Calculated properties

Zn$_{4}$TiZr$_{5}$ (P4/mmm), neutral missing Zn atom (VZn) (site 1 of 2), 40-atom cell | r²SCAN+SOC | density of electronic states g(E) within roughly 0.4 eV on either side of the Fermi level 0.846 states/eV per atom
Al$_{6}$Ga$_{4}$P$_{2}$Sb$_{3}$As$_{5}$ (C2) | DFT (r2SCAN) | calculated VBM–CBM gap 1.3 eV
Cu$_{3}$AsS$_{4}$ (P$\bar{4}$3m) | vdW-DF-C09 | density of electronic states g(E) within roughly 0.4 eV on either side of the Fermi level 0.391 states/eV per atom
B-V$_{2}$O$_{5}$, Pt replacing vanadium ($\mathrm{Pt_{V}}$), 25% Pt | DD-PBE0 | calculated largest E$_{g}$ near the Fermi energy 0.859 eV | net μ$_{spin}$ per cell 0.996 μ_B | largest on-site spin moment 0.410 μ_B; vs observed: undoped V2O5 (Pmmn): band gap 2.3 eV
AgPd$_{5}$(101) surface (P4/mmm), 10.7 Å film | DFT (PBEsol) | density of electronic states g(E) within roughly 0.2 eV on either side of the Fermi level 1.709 states/eV per atom
Ti2V8GeSi5 (P1), neutral Ti-on-V antisite (site 4 of 4), 32-atom cell, from the pure elements | DFT (r2SCAN) | E$_{form}$ -0.3 eV
Pd2MgAl (P4/mmm) | DFT (PBEsol) (remark: doubtful: the cell and its end members may not have kept one structure) | mixing enthalpy with respect to Pm$\bar{3}$m PdAl and Pm$\bar{3}$m PdMg -22.74 meV per atom
AlBNP(11$\bar{2}$0) surface (P3m1), 7.9 Å film | BEEF-vdW (remark: doubtful: it includes the strain energy of another functional's geometry) | surface energy per unit area 1.4 J m⁻²
GeSSe (P2$_{1}$/c), 2D slab, 1 layer | rev-vdW-DF2 | formation energy per atom -0.2 eV atom⁻¹
PbCs$_{2}$Cl$_{2}$At$_{2}$(100) surface (I4/mmm), 5.7 Å film | hybrid DFT (HSE06) | calculated VBM–CBM gap 3.7 eV
Mg$_{6}$Ba$_{2}$Ge$_{3}$ (P31m), Sn replacing Ge (SnGe), 1 in 9 | DFT (PBEsol) | density of electronic states g(E) within roughly 0.4 eV on either side of the Fermi level 0.392 states/eV per atom
RhSc$_{2}$GeSi (C2/m), neutral missing Ge atom (VGe), 30-atom cell | DFT (r2SCAN) | mean outward displacement of first-shell atoms from the defect site 0.009 angstrom | maximum host-atom displacement Δr$_{max}$ 0.140 angstrom
BeSrSbH(11$\bar{2}$0) surface (P3m1), 4.2 Å film | hybrid DFT (HSE06) | calculated E$_{g}$^dir 2.304 eV
Y2ScAlO6 (P21/c), La substituting for Y, 1 in 8 | hybrid DFT (HSE06) | calculated largest E$_{g}$ near the Fermi energy 6.324 eV | calculated HOMO-LUMO gap 6.324 eV
SrLi$_{4}$As$_{2}$ (R$\bar{3}$m) | PET-OMAD-S+D3(BJ) (machine-learned potential) | Hill shear modulus 37.56 GPa | polycrystalline Young's modulus (Hill) 87.36 GPa | C11 107.0 GPa | C12 17.27 GPa | C13 11.30 GPa | C33 96.01 GPa
Sc$_{4}$GeTe$_{4}$(110) surface (C2/m), 11.3 Å film | PET-MAD-S 1.6 (machine-learned potential) | surface energy per unit area 1.0 J m⁻²
Sb$_{4}$STe$_{5}$ (C2/m), 2D slab, 2 layers | DFT (LDA) | EA 4.7 eV
W2MoReS8 (Imm2), Ta substituting for W, 1 in 4 | r²SCAN+rVV10 | unit-cell edge length a 3.216 angstrom | lattice parameter b 24.21 angstrom | cell parameter along the c axis 5.529 angstrom | average distance from the dopant site to its 6 nearest neighbors 2.438 angstrom | relative change in mean atomic volume -0.549 %
MgBaPF(101) surface (P4/nmm), 7.8 Å film | hybrid DFT (HSE06) | calculated VBM–CBM gap 2.1 eV
MoTi$_{2}$ZrN$_{2}$ (P2/m), neutral Ti-on-Mo antisite defect (TiMo), 24-atom cell, from the pure elements | DFT (r2SCAN) | E$_{form}$ -1.3 eV
BaAl2O4 (P21/m) | DD-r²SCANH | energy at which optical absorption first reaches 10 per micrometre 7.484 eV | reflectance at 589 nm 7.280 % | index of refraction n for 589 nm light 1.739 | extinction coefficient κ (λ = 589 nm) 0.000 | index of refraction n for 193 nm light 1.950 | extinction coefficient κ (λ = 193 nm) 0.006; vs observed: BaAl2O4 (P63): refractive index 1.683 (at 589 nm)
GaAlPdPtZr$_{2}$ (Amm2) | DFT (PBEsol) | density of electronic states g(E) within roughly 0.4 eV on either side of the Fermi level 0.568 states/eV per atom | mixing enthalpy with respect to P$\bar{6}$m2 Zr$_{2}$PtPdGa$_{2}$ and P$\bar{6}$m2 Zr$_{2}$PtPdAl$_{2}$ 9.467 meV per atom
SrLa2Sn2 (P4/mbm), (100) surface, 4.5 Å film | HISS | calculated VBM–CBM gap 0.0 eV
In$_{4}$Cu$_{2}$AuNi$_{5}$ (P3m1), Ag replacing Cu (AgCu) (next to 3 Au, 5 In and 6 Ni), 1 in 6 | DFT (r2SCAN) | unit-cell edge length a 4.289 angstrom | cell parameter along the c axis 11.10 angstrom | average distance from the dopant site to its 14 nearest neighbors 2.902 angstrom | relative change in mean atomic volume 1.041 %
Ni$_{2}$Sc$_{2}$Si(010) surface (C2/c), 10.0 Å film | DFT (PBEsol) | surface energy per unit area 1.9 J m⁻²
Ti2CuH2 (I4/mmm), (100) surface, 4.7 Å film | hybrid DFT (HSE06) | work function φ 3.4 eV
InBi$_{2}$O$_{4}$F(010) surface (C2/m), 3.4 Å film | vdW-DF-cx | EA 2.9 eV
LaCoSi3 (I4mm) | DFT (r2SCAN) | V/N 17 Å³ per atom
VMn$_{3}$Ag$_{3}$Se$_{8}$ (R$\bar{3}$m), neutral vanadium self-interstitial, 30-atom cell | DFT (PBEsol) | density of electronic states g(E) within roughly 0.4 eV on either side of the Fermi level 0.543 states/eV per atom | spin polarisation near the Fermi level 40.98 % | net μ$_{spin}$ per cell 30.75 μ_B | largest on-site spin moment 3.732 μ_B
Nb$_{3}$HfC$_{2}$N$_{2}$(010) surface (Cm), 4.6 Å film | DFT (PBEsol) | surface energy per unit area 3.2 J m⁻²
Sn$_{3}$CuNi$_{3}$(010) surface (Cm), 6.1 Å film | hybrid DFT (HSE06) | density of electronic states g(E) within roughly 0.2 eV on either side of the Fermi level 0.401 states/eV per atom
chalcopyrite AgInSe2 (I-42d), (110) surface, 6.4 Å film | hybrid DFT (HSE06) | EA 4.0 eV